crystal  symmetry  theory  remark  enthalpy of formation [eV/atom]
ordered GaP<sub>0.2</sub>Sb<sub>0.8</sub>  Imm2  MS-PBEl  doubtful: it includes the strain energy of another functional's geometry  -0.2
In<sub>4</sub>SrBa<sub>2</sub>O<sub>9</sub>  R32  AM05  doubtful: it includes the strain energy of another functional's geometry  -1.9